{"compound": "Li2SnGeTe4", "space_group": "Fmm2", "method": "PBEsol", "remark": "doubtful: it relaxed to a cell whose proportions differ from the given one's by over 8%", "lowest optical phonon frequency at Γ (imaginary shown as negative) [cm-1]": 32.46}
{"compound": "In₃AlP₂As₂", "space_group": "Amm2", "system": "+1.5% axial strain in the [001] direction", "method": "PET-OMAD-S (machine-learned potential)", "lowest optical phonon frequency at Γ (imaginary shown as negative) [cm-1]": 43.41}
{"compound": "NbAsP", "space_group": "C2/m", "system": "under +1.2% shear between [001] and [010]", "method": "r2SCAN", "lowest optical phonon frequency at Γ (imaginary shown as negative) [cm-1]": 144.8}
{"compound": "CuIrS₂", "space_group": "R-3m", "method": "PBEsol", "lowest optical phonon frequency at Γ (imaginary shown as negative) [cm-1]": 97.26}